DFT results

formula & system & theory & remark & result \\
\hline
As vacancy near the HfO$_2$/Ga-terminated GaAs(001) interface & 1.8 Å deep in GaAs, measured from interface 1 (upper cation-terminated (001) face of GaAs against HfO$_2$), 4 Ga neighbours & hybrid DFT (HSE06) & one site in one model; the defect moves or rebonds away from this site; not converged with the cell's size; this method missed its lab check & transition level above valence band of GaAs (-1/-3) 1.11 eV; transition level below conduction band of GaAs (-1/-3) 0.14 eV; transition level above valence band of amorphous HfO2 (-1/-3) 3.29 eV; transition level below conduction band of amorphous HfO2 (-1/-3) 2.27 eV \\
As dangling bond (backed by two Ga and one As) with Se in place of the As near the interface of Al2O3 on As-terminated GaAs(001) & in GaAs, 1.2 Å from the lower As-terminated GaAs(001)/Al$_2$O$_3$ interface (no. 2) & TASK & one site in one model; the same calculation in HSE06 missed its lab check & transition level above valence band of GaAs (0/-1) 0.81 eV; transition level above valence band of GaAs (-1/-2) 1.07 eV \\